Calculated properties

amorphous InGaZnO4 of low density (5.53 g/cm³), O atom (bonded to 1 Ga and 3 Zn at 1.86 to 2.16 Å), defect-free, quenched sample 5 / HSE06 on r²SCAN geometries (remark: such values missed their lab check; a learned potential made the glass) / C_Q(¹⁷O) 3.93 MHz
amorphous form of Ga₂O₃, O atom (bonded to 3 Ga; 3.17 Å from the defect) at interstitial H (charge -1; as a hydroxyl; nearest metals Ga at 2.5 Å, Ga at 2.5 Å, Ga at 2.6 Å, Ga at 2.7 Å and Ga at 2.7 Å) / LAK on r²SCAN geometries (remark: such values missed their lab check; a learned potential made the glass; metals trap two of the electrons, and in HSE06 such forms are almost never as stable as charge +1; includes a lasting rearrangement of the glass) / C_Q(¹⁷O) 5.32 MHz
amorphous In-Ga-Zn oxide (In:Ga:Zn = 1:3:2), O atom (neighbours Ga at 1.86 Å (which has 3 O), Zn at 2.08 Å (4 O), In at 2.29 Å (6 O), In at 2.47 Å (6 O); 2.44 Å from the defect) at an O vacancy holding one H (charge +1; as H on metal; the missing O was bonded to 1 In and 3 Ga; nearest metals Ga at 1.6 Å, Ga at 2.3 Å, In at 2.4 Å, Ga at 2.5 Å and Ga at 3.1 Å) / LAK on r²SCAN geometries (remark: such values missed their lab check; a learned potential made the glass) / C_Q(¹⁷O) -1.34 MHz / quadrupolar asymmetry 0.72
In-Ga-Zn oxide (amorphous, 2:1:2 metal atomic ratio), O atom (bonded to 3 In and 1 Zn; 2.96 Å from the defect) at an O vacancy holding one H (charge +1; as H on metal; the missing O was bonded to 2 In and 2 Zn; nearest metals In at 2.1 Å, In at 2.3 Å, Zn at 2.5 Å, Zn at 3.1 Å and In at 3.7 Å) / HSE06 on r²SCAN geometries (remark: such values missed their lab check; a learned potential made the glass) / C_Q(¹⁷O) -3.47 MHz
In-Ga-Zn oxide (amorphous, 2:1:1 metal atomic ratio), O atom (bonded to 1 In and 2 Ga; 2.85 Å from the defect) at an O vacancy (charge 0; the missing O was bonded to 1 In, 1 Ga and 1 Zn; nearest metals Ga at 1.4 Å, In at 1.8 Å, Zn at 2.0 Å, In at 3.6 Å and In at 3.8 Å) / DFT-r2SCAN (remark: such values missed their lab check; a learned potential made the glass) / C_Q(¹⁷O) 4.96 MHz / quadrupolar asymmetry 0.45
In-Ga-Zn oxide (amorphous, 4:2:3 metal atomic ratio), O atom (bonded to 2 In and 2 Ga; 2.89 Å from the defect) at an O vacancy holding two H (charge +2; as one H on metal and a hydroxyl; the missing O was bonded to 3 In and 1 Zn; nearest metals In at 2.0 Å, Zn at 2.1 Å, In at 2.3 Å, In at 2.7 Å and Ga at 3.1 Å) / DFT-r2SCAN (remark: such values missed their lab check; a learned potential made the glass) / C_Q(¹⁷O) 1.47 MHz / quadrupolar asymmetry 0.53
In-Ga-Zn oxide (amorphous, 1:1:4 metal atomic ratio), O atom (bonded to 1 Ga and 2 Zn; 3.70 Å from the defect) at an O vacancy (charge 0; the missing O was bonded to 1 Ga and 2 Zn; nearest metals Zn at 1.5 Å, Ga at 1.6 Å, Zn at 1.8 Å, Zn at 3.4 Å and In at 3.6 Å) / LAK on r²SCAN geometries (remark: such values missed their lab check; a learned potential made the glass) / C_Q(¹⁷O) 3.76 MHz
non-crystalline In-Ga oxide of metal composition In:Ga = 1:1, O atom (bonded to 2 In and 1 Ga at 1.93 to 2.13 Å), melt-quench model no. 3, without defects / HSE06 on r²SCAN geometries (remark: such values missed their lab check; a learned potential made the glass) / C_Q(¹⁷O) 5.89 MHz
non-crystalline In-Ga oxide of metal composition In:Ga = 2:1, O atom (bonded to 3 In at 2.08 to 2.12 Å), melt-quench model no. 1, without defects / HSE06 on r²SCAN geometries (remark: such values missed their lab check; a learned potential made the glass) / C_Q(¹⁷O) 4.79 MHz
In-Ga-Zn oxide (amorphous, 1:2:1 metal atomic ratio), O atom (bonded to 2 Ga and 1 Zn at 1.82 to 1.97 Å), melt-quench model no. 2, without defects / HSE06 on r²SCAN geometries (remark: such values missed their lab check; a learned potential made the glass) / C_Q(¹⁷O) 4.85 MHz
In-Ga-Zn oxide (amorphous, 1:4:1 metal atomic ratio), O atom (bonded to 3 Ga; 3.47 Å from the defect) at an O vacancy holding one H (charge +1; as H on metal; the missing O was bonded to 1 In and 2 Ga; nearest metals Ga at 1.9 Å, In at 2.5 Å, Ga at 2.9 Å, Ga at 2.9 Å and Ga at 3.3 Å) / DFT-r2SCAN (remark: such values missed their lab check; a learned potential made the glass) / C_Q(¹⁷O) 4.97 MHz / quadrupolar asymmetry 0.51